Compound & Space group & Case & Method & Mean outward relaxation of the nearest neighbours around the defect [Å] & Maximum atomic displacement in the host lattice [Å] \\
\hline
FeNi$_{7}$ & P4/mmm & neutral Fe-site vacancy, 32-atom host supercell & r2SCAN meta-GGA & -0.028 & 0.041 \\
Au$_{6}$AgSn$_{5}$ & Pm & neutral Sn-site vacancy (site 5 of 5), 24-atom host supercell & r2SCAN meta-GGA & 0.026 & 0.194 \\
BaSrPtZn & R3m & neutral Ba-on-Sr antisite, 28-atom cell & r2SCAN meta-GGA & 0.006 & 0.026 \\
Pb$_{3}$Cd$_{3}$S$_{5}$Se & P1 & neutral Pb on the S site (site 3 of 5), 24-atom host supercell & r2SCAN meta-GGA & 0.116 & 0.271 \\
CoCuAl & P3m1 & neutral Cu-site vacancy, 27-atom host supercell & r2SCAN meta-GGA & -0.014 & 0.031 \\
V8Zn & I4/mmm & neutral V vacancy (next to 13 V and 1 Zn), 27-atom cell & r2SCAN meta-GGA & -0.024 & 0.165 \\
Sc3PtC & Imma & neutral Sc-on-Pt antisite, 30-atom cell & r2SCAN meta-GGA & 0.426 & 0.496 \\
La$_{3}$ScO$_{6}$ & Amm2 & neutral Sc on the La site (site 2 of 2), 30-atom host supercell & r2SCAN meta-GGA & -0.116 & 0.277 \\